Calculated properties

We ran SOGGA on tetragonal As2Ca2Mn3O2 in I-4m2 and found that its electronic density of states near the Fermi level (within about 0.2 eV) is 0.577 states/eV per atom, its spin polarization P close to the Fermi level is -28.53 % and its maximum site-projected spin moment is 3.439 μB.
When Sr2CoAuP2 in P-6m2 is calculated with PBEsol+SOC, the electronic density of states near the Fermi level (within about 0.2 eV) is 0.559 states/eV per atom and the maximum absolute local orbital moment is 0.113 μB.
We ran PET-OMat-S (machine-learned potential) on tetragonal HfMo2Pt2Ti3 in I4mm (-1.2% biaxial strain in the (110) plane) and found that its lowest optical phonon frequency at Γ (imaginary shown as negative) is 62.41 cm^-1.
We ran PET-OMAD-S (machine-learned potential) on tetragonal Al3In2P5 in I-4m2 and found that its bulk elastic modulus is 75 GPa.
When Rb2Ca2SbBi in P4mm (on the lattice of K2Ca2SbBi) is calculated with HISS+SOC, the theoretical energy gap is 1.8 eV.
When Mg4LaY in F-43m (-4.5% biaxial strain in the (110) plane, other dimensions held) is calculated with PET-MAD-S 1.6 (machine-learned potential), the energy relative to the unstrained structure is 32.02 meV/atom and the mean biaxial stress (tension positive) is -4.484 GPa.
When orthorhombic Al4CuIr2Pt in C222 is calculated with r2SCAN+SOC, the volume per atom is 14 Å^3/atom.
When hexagonal Hf6S5Se in P-62m is calculated with DFT (PBEsol), the bulk elastic modulus is 158 GPa.
When Ga5AlSb5As in P3m1 is calculated with DFT (PBEsol), the enthalpy of formation is -0.1 eV per atom.
We ran DFT (PBEsol) on orthorhombic Ge3NiPd2Ti3 in Amm2 (+3% uniaxial strain along [100]) and found that its lowest optical phonon frequency at Γ (imaginary shown as negative) is 86.20 cm^-1.
We ran DFT (r2SCAN) on rhombohedral CdIn2O6Zn2 in R3m and found that its volume per atom is 13 Å^3/atom.
We ran MACE-MPA-0 (machine-learned potential) on tetragonal Al3CuN2S2 in P-4m2 and found that its lowest optical phonon frequency at Γ (imaginary shown as negative) is 74.80 cm^-1.